Simulation summary

Task: estimate the r²SCAN result for TaFeB in No. 189.
Answer: volume 11.0 Å³ per atom

Q: What does r²SCAN give for InGe2TaO8 in No. 119?
A: The volume is 11.4 Å³ per atom.

Task: estimate the r²SCAN result for La2Pd6Sb3 in No. 189.
Answer: volume 21.8 Å³ per atom

Task: estimate the r²SCAN result for MgNi5As3 in No. 63.
Answer: volume 14.3 Å³ per atom

Q: What does r²SCAN give for LiBaLuO3 in No. 63?
A: The volume is 14.1 Å³ per atom.

Task: estimate the r²SCAN result for Sc5PTe4 in No. 166.
Answer: volume 24.1 Å³ per atom

Q: What does r²SCAN give for La2MgCu4Al3 in No. 115?
A: The volume is 19.3 Å³ per atom.

Task: estimate the r²SCAN result for Li4AlTcO6 in C2.
Answer: volume 8.6 Å³ per atom